formula; space group; system; theory; remark; isotropic ³¹P hyperfine coupling constant [MHz]; b(³¹P) (A∥ = a + 2b) [MHz]
zinc-blende GaP; F-43m; O on P's site next to Zn on Ga's site, charge -1, spin 1/2, about Cs symmetry, nucleus: P with 4 Ga at 2.36 to 2.37 Å, 6.0 Å from the atom with the most spin, mean of 2 alike; DD-PBE0 on HSE06 geometries; "this charge is never the stable one; the isotropic part lacks core polarization"; 71.2; 5.10